DFT results

Ti3MoCo2Si2Ge in No. 6 | PBEsol | calculated band-gap energy 0.00 eV
K2GaBSe4 in No. 40 | PET-MAD-S 1.6 (machine-learned potential) (remark: without LO-TO splitting) | highest-frequency Γ mode without LO–TO splitting 810 cm-1
TiTe3 in P4/mmm, +2% biaxial strain in the (110) plane, other dimensions held | SCAN+rVV10 | net magnetization 0.49 μB per atom
CdZn2S3 in No. 156 | PBEsol | calculated band-gap energy 1.28 eV
ordered In0.2Al0.8As0.2P0.2Sb0.6 in No. 8 | r²SCAN | cell length a 14.01 Å | unit cell dimension b 4.245 Å | lattice parameter c 10.42 Å | crystallographic density D_x 4.270 g/cm^3 | mean NN distance 2.537 Å | β (conventional cell) 119.4 deg
RuIr2Ge in No. 225 | PET-OMat-S (machine-learned potential) (remark: without LO-TO splitting) | highest-frequency Γ mode without LO–TO splitting 152 cm-1
Al4Zr2C5 in No. 166, +1.5% uniaxial strain along [1-100] | MGGAC | electronic density of states near the Fermi level (within about 0.4 eV) 0.140 states/eV per atom
Y2In4O9 in Cm, +2% biaxial strain in the (001) plane, other dimensions held | PBEsol | total energy per atom referenced to zero strain 10.48 meV per atom | ⟨σ_∥⟩ (tension positive) 6.691 GPa
Cu2CrSe4 in No. 42 | rev-vdW-DF2 | V/N 21.8 Å³ per atom
Cr8Ni in I4/mmm | PET-OMat-S (machine-learned potential) | formation energy from the elements 0.10 eV per atom
Pt2CuAl4 in No. 166 | HLE17 | electronic density of states near the Fermi level (within about 0.2 eV) 0.287 states/eV per atom
Cd2Hg5S7 in No. 160 | PET-OMat-S (machine-learned potential) | formation energy from the elements -0.27 eV per atom